GaFeMnO4 in Imma, transition: Curie
functional: HSE06 fit to orders
mean-field Curie temperature from HSE06 energy mapping: 425 K
Weiss temperature θ from exchange constants fitted to HSE06 spin-configuration energies: -529 K
magnon bandwidth from HSE06 energy mapping: 55 meV

Ba2CoReO6 in Fm-3m, transition: Curie
functional: HSE06 fit to orders
mean-field Curie temperature from HSE06 energy mapping: 69 K
Weiss temperature θ from exchange constants fitted to HSE06 spin-configuration energies: -104 K
magnon bandwidth from HSE06 energy mapping: 42 meV
spin stiffness D (HSE06, fit to magnetic orderings): 40 meV Å²

calcite-type VBO3 in R-3c, transition: Curie
functional: HSE06 fit to orders
mean-field Curie temperature from HSE06 energy mapping: 38 K
Weiss temperature θ from exchange constants fitted to HSE06 spin-configuration energies: 38 K
magnon bandwidth from HSE06 energy mapping: 22 meV
spin stiffness D (HSE06, fit to magnetic orderings): 19 meV Å²

Cr6O11 in P-1, transition: Curie
functional: HSE06 fit to orders
mean-field Curie temperature from HSE06 energy mapping: 354 K
Weiss temperature θ from exchange constants fitted to HSE06 spin-configuration energies: 309 K
magnon bandwidth from HSE06 energy mapping: 157 meV
spin stiffness D (HSE06, fit to magnetic orderings): 45 meV Å²